{"compound": "Si-I", "system": "substitutional Ir impurity, charge 0, spin 1/2, about C3v symmetry, nucleus: Si with 4 Si at 2.35 to 2.36 Å, 3.95 Å from the atom with the most spin, mean of 3 alike", "method": "HSE06", "remark": "the isotropic part lacks core polarization", "eigenvalue of A(²⁹Si) closest to zero [MHz]": -34.4, "median-magnitude eigenvalue of A(²⁹Si) [MHz]": -35.6, "largest-magnitude principal component of A(²⁹Si) [MHz]": -51.6}